First-principles data

ωB97M-V/SMD//B3LYP-D4 with 12 explicit outer waters gives [RuF(OH)₅]2− in water (octahedral, S = 1) (remark: a species may have a lower form) a total intrinsic atomic orbital charge on the outer waters of -0.70 e.